At the DFT (r2SCAN) level, orthorhombic Ba<sub>2</sub>AgTaO<sub>5</sub> [Cmcm] shows a volumetric mass density of 7.45 g/cm³, an energy relative to competing phases of 13 meV per atom and an energy of cohesion of 5.95 eV atom⁻¹.